Formula & Space group & Theory & ΔEf [eV atom⁻¹] \\
\hline
GaY3N & Pm-3m & vdW-DF2 & -1.0 \\